crystal & system & method & number of surviving Sb vacancies & number of surviving Te vacancies & number of displaced atoms remaining (interstitial, off-site or antisite) & number of atoms that replaced another atom of the same element & final PKA displacement [Å] \\
\hline
Sb2Te3 & recoiling Te atom, tetradymite structure, bonded to 6 Sb, 140-atom cell at 0 K, at r2SCAN+rVV10's lattice, kicked along [0.66 -1 0.34 -0.02], 48° from pointing at a bonded neighbour, on a line that passes 0.9 Å from the Te atom 4.2 Å ahead, one trajectory after a recoil of 15.7 eV & r2SCAN molecular dynamics & 0.00 & 1 & 4 & 0.00 & 3.7 \\